Within DFT (PBE), SrBaTi2O6 [P4/mmm] is found to have a volume of 12.6 Å^3/atom.
CoAuAl3 [P3m1] (-1% uniaxial strain along [0001]) was studied in EAM (force field), where its volume equals 16.9 Å^3/atom.
Within PBE+D3(BJ), NbW2MoS8 [P3m1] (-3% biaxial strain in the (0001) plane, other dimensions held) is found to have an average nearest-neighbour interatomic distance of 2.399 Å, a minimum distance from Mo to its nearest neighbors of 2.386 Å and a longest Mo–neighbour distance in the first coordination sphere of 2.386 Å.
Within DFT (PBEsol), ZrMoN2 [P-6m2] (at 2.5 GPa) is found to have a N(E) within ~0.2 eV of EF of 0.531 states/eV per atom and an avg. Fermi velocity vF of 2.679 10⁵ m/s.
HfZr3N4 [R-3m] (-2.25% uniaxial strain along [0001]) was studied in WC, where its N(E) within ~0.2 eV of EF equals 0.301 states/eV per atom.
SnGe2SeTe2 [P3m1] (-1.5% biaxial strain in the (0001) plane) was studied in HSE06@PBE, where its theoretical bandgap equals 0.41 eV.
Fe3Co2Ni [P4/mmm] was studied in DFT (r2SCAN), where its net magnetization equals 2.21 Bohr magnetons per atom.
Within SevenNet-0 (machine-learned potential), Sn2GeSi [P3m1] (remark: without LO-TO splitting) is found to have a highest optical phonon frequency at Γ of 307 cm^-1.
Within DFT (LDA), SrHfFe2Ga10 [Pmmm] is found to have a N(E) within ~0.4 eV of EF of 0.420 states/eV per atom.
CuAl2 (copper dialuminide) [I4/mmm] was studied in DFT (LDA), where its N(E) within ~0.2 eV of EF equals 0.361 states/eV per atom and its avg. Fermi velocity vF equals 11.56 10⁵ m/s.
VMnB2 [Amm2] was studied in DFT (PBE), where its N(E) within ~0.2 eV of EF equals 0.604 states/eV per atom, its avg. Fermi velocity vF equals 2.849 10⁵ m/s, its near-EF spin polarization equals 35.13 % and its maximum local spin moment equals 1.690 Bohr magnetons.
GeSiO4 [Cmmm] (+2% uniaxial strain along [100], other dimensions held) was studied in DFT (PBEsol), where its lowest zone-center optical phonon frequency (negative if imaginary) equals 190.4 cm^-1 and its average high-frequency dielectric constant equals 3.931.
Within DFT (r2SCAN), lautite (CuAsS) [Pnma] (+1% biaxial strain in the (010) plane) is found to have a longest S–neighbour distance in the first coordination sphere of 2.300 Å and an ε⊥ (normal to the (010) plane) of -0.782 %.
YTiO3 [R-3c] was studied in DFT (PBE) (remark: doubtful: it includes the strain energy of another functional's geometry), where its formation energy from the elements equals -3.14 eV atom⁻¹.
Ni2GeSi [Pmc21] was studied in DFT (PBE), where its volume equals 13.0 Å^3/atom.
Within DFT (PBEsol), W3Mo2C5 [Cm] (-0.75% biaxial strain in the (100) plane) is found to have a volume of 10.2 Å^3/atom.